Simulation summary

Crystal, Space group, Case, Theory, Average volume per atom [Å³ per atom]
Ca2 O6 Pb1 W1, "C2/m, #12", -, PBEsol, 14.1
Au2 Zn1 Zr1, "P4/mmm, #123", -, MACE-MPA-0 (machine-learned potential), 18.0
B2 IrAl, -, -, LDA, 13.1
Be1 Hg2 Se1 Te2, "Imm2, #44", under 3 GPa pressure, PBEsol+D3(BJ), 25.8
S5 Se1 Sn4, "Pm, #6", -, LDA, 22.1
Ag3 Al1 Ga2 Se6, "C2, #5", -, r2SCAN, 24.7
Ge1 N2 Si1 V4, "P6̄m2, #187", -, LDA, 11.0
Mg2BN2I, C2/c, -, SCAN+rVV10, 16.2